First-principles data

Task: estimate the r2SCAN+rVV10 result for neutral V$_{Ir}$ (next to 7 Hf and 4 Ir) in Hf$_6$Ir$_5$Rh (P$\bar{1}$) (24-atom cell, from the pure elements) (remark: doubtful: it includes the strain energy of another functional's geometry).
Answer: defect formation enthalpy ΔH$_f$ 2.8 eV

Q: What does MVS give for the (1 0 1) Ta$_4$VMn$_5$ surface (P4/mmm) (11.7 Å film)?
A: The density of electronic states g(E) within roughly 0.2 eV on either side of the Fermi level is 0.620 states/eV per atom.

Task: estimate the hybrid DFT (HSE06) result for BaAg$_5$Zn$_2$ (Immm).
Answer: density of electronic states g(E) within roughly 0.2 eV on either side of the Fermi level 0.359 states/eV per atom

Task: estimate the r2SCAN+rVV10 result for neutral V$_{P}$ (site 1 of 2) in BaMnP$_2$O$_7$ (P$\bar{1}$) (44-atom cell, from the pure elements).
Answer: defect formation enthalpy ΔH$_f$ 9.3 eV

Q: What does DFT-PBEsol give for Ni substituting for Fe in CuFeCl3Br (P1) (1 in 4)?
A: The total magnetic moment per cell is 2 μB and the largest atomic spin magnetic moment is 3.554 μB.

Task: estimate the vdW-DF-cx result for Se$_{As}$ in Al$_3$N$_2$As (I$\bar{4}$m2) (under -0.75% of biaxial strain in the (001) plane (on the ordered crystal's own axes), 20% Se).
Answer: density of electronic states g(E) within roughly 0.4 eV on either side of the Fermi level 0.111 states/eV per atom

Task: estimate the HISS+SOC result for the (111) surface of K2IrBr6 (Fm-3m) (11.7 Å film).
Answer: WF 6.4 eV

Task: estimate the DFT (r2SCAN) result for the (1 1 0) Sc$_3$TiIr$_4$ surface (P4/mmm) (8.7 Å film).
Answer: WF 4.3 eV

Q: What does PET-OMat-S (machine-learned potential) give for TiTaNbRh (P4mm)?
A: The G$_{VRH}$ is 52.40 GPa, the VRH Young's modulus is 143.2 GPa, the c$_{11}$ is 224.4 GPa, the c$_{12}$ is 181.1 GPa, the c$_{13}$ is 137.2 GPa and the c$_{33}$ is 248.5 GPa.

Q: What does PET-MAD-S 1.6 (machine-learned potential) give for the (1 0 0) ordered AlP$_{0.6}$As$_{0.4}$ surface (C2) (8.8 Å film)?
A: The surface energy is 1.6 J/m2.

Task: estimate the r2SCAN+D3(BJ) result for Sr$_2$MgGa$_3$Al$_4$ (C222).
Answer: density of electronic states g(E) within roughly 0.4 eV on either side of the Fermi level 0.234 states/eV per atom

Q: What does hybrid DFT (HSE06) give for Nb$_{V}$ in tetragonal zircon bismuth vanadate (1 in 6) (remark: doubtful: it includes the strain energy of another functional's geometry)?
A: The substitution energy is -0.4 eV.

Task: estimate the DD-r2SCANH result for GdTaO$_4$ (gadolinium tantalate) (P2/c).
Answer: theoretical width of the largest electronic gap close to E$_F$ 6.345 eV, theoretical ε(lowest unoccupied) − ε(highest occupied) 6.345 eV and largest atomic spin magnetic moment 6.953 μB

Task: estimate the HISS result for RuRhPtAl$_3$ (Amm2).
Answer: density of electronic states g(E) within roughly 0.4 eV on either side of the Fermi level 0.155 states/eV per atom

Q: What does MACE-MPA-0 (machine-learned potential) give for Lu$_{Sc}$ (14-fold site) in Sc$_4$PtPd$_2$Zn (R$\bar{3}$m) (1 in 16)?
A: The substitution energy is 0.0 eV.

Task: estimate the MACE-MPA-0 (machine-learned potential) result for the (101) surface of Sc3Ru2Co (P4/mmm) (11.9 Å film).
Answer: surface energy 2.0 J/m2

Task: estimate the DFT-PBEsol result for the (11-20) surface of Ba2SrZn2Ga2 (R-3m) (4.5 Å film).
Answer: density of electronic states g(E) within roughly 0.2 eV on either side of the Fermi level 1.039 states/eV per atom

Task: estimate the hybrid DFT (HSE06) result for a neutral Zn-on-N antisite (next to 4 Li, 3 Mg and 1 Zn) in Li2MgZnN2 (R3m) (24-atom cell, from the pure elements) (remark: doubtful: it includes the strain energy of another functional's geometry).
Answer: defect formation enthalpy ΔH$_f$ 7.7 eV

Q: What does MACE-MPA-0 (machine-learned potential) give for Ca$_2$GeAs$_2$ (Cmc2$_1$)?
A: The atomic volume is 25 Å3/atom.

Q: What does DFT (r2SCAN) give for Sb substituting for P in AgCu2PS4 (Pmn21) (1 in 4)?
A: The substitution energy is 0.8 eV.

Task: estimate the DFT-PBEsol result for RuPt6Pd (P4/mmm).
Answer: density of electronic states g(E) within roughly 0.4 eV on either side of the Fermi level 1.409 states/eV per atom

Task: estimate the v2-sregTM result for Se$_{S}$ (site 1 of 2) in BaTi$_4$S$_8$ (R$\bar{3}$m) (12.5% Se).
Answer: density of electronic states g(E) within roughly 0.4 eV on either side of the Fermi level 0.552 states/eV per atom

Q: What does DFT (r2SCAN) give for the (0001) Rh$_7$Pt$_2$ surface (P$\bar{3}$1m) (19.8 Å film)?
A: The WF is 5.2 eV.

Q: What does DFT (r2SCAN) give for the (1 0 0) MgAg$_8$In$_2$ surface (C2/m) (7.2 Å film)?
A: The theoretical band-gap energy is 0.0 eV.

Q: What does r2SCAN+SOC give for a neutral Ag vacancy in Sr6AgIn (C2/m) (32-atom cell, from the pure elements) (remark: doubtful: it includes the strain energy of another functional's geometry)?
A: The defect formation enthalpy ΔH$_f$ is 0.6 eV.

Q: What does optB88-vdW give for a slab model of the (010) surface of Nb$_5$Ni (about 13 Å thick ({110} on the underlying cubic axes), with Ta for the outermost Nb)?
A: The density of electronic states g(E) within roughly 0.2 eV on either side of the Fermi level is 1.168 states/eV per atom.

Task: estimate the DFT (r2SCAN) result for Nb$_6$ON$_5$ (I4/mmm).
Answer: atomic volume 13 Å3/atom

Q: What does PET-OMat-S (machine-learned potential) give for the (1 1 0) ThAu$_2$In surface (Fm$\bar{3}$m) (7.5 Å film)?
A: The surface energy is 0.9 J/m2.

Q: What does DFT-PBEsol give for the (100) surface of Cd2ZnTe3 (C2) (20.2 Å film)?
A: The VBM depth below vacuum is 5.2 eV.

Q: What does DFT (r2SCAN) give for CsRbMgCrH$_6$ (P3m1)?
A: The m$_e$* is 1.50 mₑ.

Q: What does DFT (r2SCAN) give for the (0 1 0) alpha-osmium tetraphosphide surface (P2$_1$/c) (4.7 Å film)?
A: The CBM depth below vacuum is 5.1 eV.

Q: What does r2SCAN+D3(BJ) give for neutral V$_{Ba}$ in BaP$_2$O$_4$H$_4$ (P2/c) (44-atom cell, from the pure elements)?
A: The defect formation enthalpy ΔH$_f$ is 12.1 eV.